Computed values

crystal & system & theory & remark & total spin moment in charge state -2 [μB] & minimum bond length at the O atom (O–Ga bond), charge state -2 [Å] & IAO partial charge on O (charge state -2) [e] \\
\hline
interstitial O near the interface of amorphous HfO2 on amorphous InGaZnO4 & 3.2 Å into the amorphous HfO2 from interface 2, bonded to 1 Hf + 1 O at charge +2, bonded to 1 Ga + 2 In + 1 Zn at charge -2 & HSE06 & one site in one model; the defect moves or rebonds away from this site; its depth differs with its charge & 0.00 & 1.952 & -0.90 \\